First-principles data

DFT (PBE) predicts that Ti2Al3C4 (space group P63/mmc) has a DOS within ~0.4 eV of E_F of 0.164 states/eV per atom.